Hg3SSe2 (space group No. 156) was studied in DFT-r2SCAN, where its crystal density equals 7.719 g/cm^3, its mean nearest-neighbour distance equals 2.629 Å, its unit-cell edge length a equals 4.310 Å, its cell parameter along the c axis equals 21.18 Å and its ⟨d_NN⟩ (Hg site, 4-fold coordination) equals 2.643 Å.